First-principles data

Crystal & Case & Theory & Remark & Result \\
\hline
Ga-Zn-O in the amorphous phase (Ga:Zn at. ratio 5:1) & Ga atom (bonded to 5 O at 1.87 to 1.98 Å), quenched, defect-free, sample ID 7 & HSE06 on r2SCAN geometries & such values missed their lab check; a learned potential made the glass & nuclear quadrupole coupling constant C_Q of ⁷¹Ga 14.4 MHz \\
bare Ta(110) & ordered monolayer of the thiol C11H24OS (R-SH → RS* + ½ H2, R = 11-hydroxyundecyl), 3.72 molecules per nm², 2 per cell & BEEF-vdW on rev-vdW-DF2 geometries & this kind of calculation missed its lab check; such changes were mostly too negative & work function change upon coating -1.95 eV \\
Ge(111) terminated with one F per outermost Ge atom & etch step (*Ge)3GeF + Cl2(g) → (*Ge)2GeClF + *GeCl (Cl2 breaking the Ge-Ge back bond), 1.25 nm² surface cell & HSE06-D3(BJ)//r2SCAN+rVV10 & not checked against measurements & best-site reaction energy, ΔEr, with the separated reactants as the zero of energy -0.36 eV \\
bare, unpassivated (001) surface of the monoclinic polymorph of HfO2 & surface Hf atom (bonded to 5 O, and to N of the adsorbate; 0.9 Å below the adsorbate-free surface's top heavy atom) beside intact adsorbed N2O, surface concentration Γ = 0.95 nm⁻² & r2SCAN+rVV10 & the surface is metastable, as it has a lower form & shortest Hf-O bond distance 1.93 Å; maximum Hf–O bond length 2.24 Å; surface–adsorbate Hf–N bond length 2.55 Å \\
(101) face of α-cristobalite (SiO2) bearing 4.9 single silanols (≡Si–OH) per square nanometre & reaction O-SiHCl2* + H2O2 → O-SiHCl(OOH)* + HCl (co-reactant's ligand exchange; following O-H* + SiHCl3 → O-SiHCl2* + HCl; the grafted Si is bonded to one O of the surface), 1.63 nm² supercell & rev-vdW-DF2//r2SCAN+rVV10 & not checked against measurements & reactant adsorption energy (negative if bound) -0.62 eV; reaction energy with reactants and products at infinite separation -0.13 eV; reaction energy ΔE at the best site sampled, with reactants and products at infinite separation -0.28 eV; ΔE (separated reactants → adsorbed products, before desorption) -0.48 eV; energy of desorption of the volatile reaction product 0.35 eV \\
SiH2Cl adsorbed on Ru/Si-terminated CsCl-type RuSi(110) precovered with 3.1 PF3 per nm² & 0.97 nm² cell & rev-vdW-DF2 & - & Bader charge on the adsorbate (net) 0.08 e; work-function difference between the surface with and without the adsorbate 0.08 eV; ω_max of the adsorbate (harmonic) 2140 cm⁻¹ \\
wurtzite AlN & Mg-O pair (MgAl–ON), charge +1, spin 1/2, about Cs symmetry, nucleus: Al with 4 N at 1.87 to 1.91 Å, 1.91 Å from the atom with the most spin, mean of 2 alike & HSE06 & the isotropic part lacks core polarization & a_iso(²⁷Al) -25.7 MHz; ²⁷Al dipolar hyperfine coupling b (A∥ = a_iso + 2b) 0.94 MHz \\
B ingress at the Si-terminated (011) face of PtSi & lattice parameters ordered b < a < c, 1.3 atoms nm⁻² B, B moving from its lowest-energy site at 0–2.37 Å depth to its lowest-energy site at 2.37–4.73 Å depth & r2SCAN+rVV10 on rescaled rev-vdW-DF2 geometries & not checked against measurements; a host atom moved far off its site & overall energy barrier without zero-point correction 1.41 eV \\